Ga₂Ru₂Sr (I4/mmm, #139) by r²SCAN → density 7.433 g/cm³, mean distance to the nearest neighbour 2.641 Å, lattice constant a 4.215 Å, lattice constant c 10.80 Å, mean distance from the Ga site to its 4 nearest neighbours 2.479 Å
In4B2N4AsP (Cm) by r²SCAN → density 6.112 g/cm³, mean distance to the nearest neighbour 1.857 Å, lattice constant a 6.242 Å, lattice constant b 9.710 Å, lattice constant c 6.240 Å, β of the conventional cell 112.5 °
hcp Nb by r²SCAN → density 8.313 g/cm³, mean distance to the nearest neighbour 2.862 Å, lattice constant a 2.862 Å, lattice constant c 5.234 Å, shortest distance from Nb to another atom 2.862 Å; vs measured: Nb (bc cubic, Im-3m): density = 8.57 g/cm³ (293 K)
B8 BaO by r²SCAN → density 6.203 g/cm³, mean distance to the nearest neighbour 2.741 Å, lattice constant a 3.785 Å, lattice constant c 6.615 Å, mean distance from the Ba site to its 6 nearest neighbours 2.741 Å; vs measured: BaO (halite type, Fm-3m): density = 6.02 g/cm³
ordered In₀.₇₅Al₀.₂₅As (Cmmm, #65) by GGA-PBEsol → density 6.463 g/cm³, mean distance to the nearest neighbour 2.721 Å, lattice constant a 7.913 Å, lattice constant b 11.14 Å, lattice constant c 3.911 Å, mean distance from the As site to its 6 nearest neighbours 2.786 Å
N₆S₂Sn₆Te (P3̄1m, #162) by GGA-PBEsol → density 6.927 g/cm³, mean distance to the nearest neighbour 2.282 Å, lattice constant a 6.238 Å, lattice constant c 7.029 Å, mean distance from the Sn site to its 4 nearest neighbours 2.187 Å
MgLi2SiS4 (Ama2) by GGA-PBEsol → density 2.014 g/cm³, mean distance to the nearest neighbour 2.185 Å, lattice constant a 7.293 Å, lattice constant b 7.762 Å, lattice constant c 11.33 Å
ordered Zn₀.₄Mg₀.₆S₀.₈Se₀.₂ (R3m, #160) by r²SCAN → density 3.106 g/cm³, mean distance to the nearest neighbour 2.407 Å, lattice constant a 3.952 Å, lattice constant c 48.73 Å, mean distance from the Zn site to its 4 nearest neighbours 2.391 Å